Calculated properties

Sr₂AgCdSnBi (P3m1) was studied in G₀W₀@HSE06 with spin-orbit coupling, where its E_inv (G0W0, negative for inverted bands) equals -0.06 eV, its G0W0 class margin equals 0.06 eV and its lasting inversion energy from one-shot GW equals -0.06 eV.
HgGeSb₂ (I4̄2d) was studied in G₀W₀@HSE06 with spin-orbit coupling, where its E_inv (G0W0, negative for inverted bands) equals -0.90 eV, its G0W0 class margin equals 0.14 eV and its lasting inversion energy from one-shot GW equals 0.00 eV.
Within G₀W₀@HSE06 with spin-orbit coupling, Ge2Sb (R-3m) is found to have an E_inv (G0W0, negative for inverted bands) of 0.53 eV and a G0W0 class margin of 0.53 eV.
Within G₀W₀@HSE06 with spin-orbit coupling, ScInTe₂ (R3̄m) is found to have an E_inv (G0W0, negative for inverted bands) of 0.49 eV and a G0W0 class margin of 0.49 eV.
Within G₀W₀@HSE06 with spin-orbit coupling, ScTaN₂ (P6₃/mmc) is found to have an E_inv (G0W0, negative for inverted bands) of 0.34 eV, a G0W0 class margin of 0.34 eV and a lasting inversion energy from one-shot GW of 0.34 eV.
Within G₀W₀@HSE06 with spin-orbit coupling, chalcopyrite ZnGeAs₂ is found to have an E_inv (G0W0, negative for inverted bands) of 1.15 eV and a G0W0 class margin of 1.15 eV.
BaMg₅Bi₄ (P3̄m1) was studied in G₀W₀@HSE06 with spin-orbit coupling, where its E_inv (G0W0, negative for inverted bands) equals 0.35 eV, its G0W0 class margin equals 0.35 eV and its lasting inversion energy from one-shot GW equals 0.35 eV.
Within G₀W₀@HSE06 with spin-orbit coupling, half-Heusler LiInSn (F-43m) is found to have an E_inv (G0W0, negative for inverted bands) of -0.04 eV, a G0W0 class margin of 0.04 eV and a lasting inversion energy from one-shot GW of -0.04 eV.